At the rev-vdW-DF2 level, Zr(CH3CH(CH2)CH3)CpCl2 adsorbed on Al-terminated D023-ZrAl3(110) (remark: this method missed its lab check) shows an E<sub>f</sub> (vs. Zr(s), CH<sub>4</sub>(g), HCl(g), H<sub>2</sub>(g)) of 2.89 eV.